compound; space group; case; theory; remark; result; experiment
Al2B3P5; Imm2; -; r2SCAN; -; "shear sound speed (polycrystalline) 5.945 km/s; θD from the mean sound velocity 795.5 K"; -
K2SnGeBr6; R3; on the lattice of Ag2SnGeBr6; LDA; -; theoretical smallest direct gap 0.343 eV; -
In2GaAl3Sb6; P31m; -; TASK; -; effective mass of electrons 0.09 m_e; -
wurtzite HgS; -; -; TM; -; theoretical electronic band gap 0.0 eV; HgS (cinnabar (alpha), P3121): band gap = 2.1 eV (direct)
Sc2HfTe4; Cmmm; -; vdW-DF2; -; electronic density of states near the Fermi level (within about 0.2 eV) 0.798 states/eV per atom; -
WC-type NbN; P-6m2; under uniaxial strain of -1% in the [11-20] direction; PET-OMat-S (machine-learned potential); without LO-TO splitting; ω_max(Γ) 536 1/cm; -
LaRh2In2B; P4/mmm; -; SOGGA; -; electronic density of states near the Fermi level (within about 0.2 eV) 0.898 states/eV per atom; -
LiMgAuSe2; Pccm; -; r2SCAN+D3(BJ)+SOC; -; theoretical smallest direct gap 2.595 eV; -
CsSrCO3F; P-6m2; -; r2SCAN+D3(BJ); -; theoretical electronic band gap 4.8 eV; -
SnSi5; I-4m2; +3.6% uniaxial strain along [110], other dimensions held; TASK; -; theoretical electronic band gap 0.6 eV; -
Sr2H4SeS3; Cm; -2% uniaxial strain along [001]; r2SCAN+D3(BJ); -; "maximum first-shell S–neighbour separation r_max 1.342 angstrom; mean transverse normal strain 0.776 %"; -
Ga2BAlN3As; Pm; -; LDA; doubtful: the cell and its end members may not have kept one structure; E_mix (ref. Ga3AlN3As and B3AlN3As, both Pm) -101.0 meV/atom; -